Simulation summary

compound, symmetry, system, method, remark, ledge energy per edge period with μ at the mean of its pure-element bounds [meV], step formation energy β per unit length (chemical potentials halfway between the elemental limits) [meV/Å], titanium-rich step-edge formation energy per repeat (μ_Ti at its pure-element value) [meV], nitrogen-rich step-edge formation energy per repeat (μ_N at its pure-element value) [meV]
TiN, "Fm-3m, No. 225", "close-packed step with a square microfacet (A-step) on the Ti termination of the (111) surface, unreconstructed single-height step, (112) vicinal with 6.9 Å terraces, PBEsol 2nd-most-stable edge at midpoint μ, minimum coordination 3 at Ti, surplus of 0.33 N atoms per period over bulk plus terraces", r²SCAN+rVV10 on rescaled PBEsol geometries, "this method missed its lab check; run without spin, though a magnetic state lies lower; the unreconstructed terrace may be unstable against steps", -443, -148.1, 238, -1125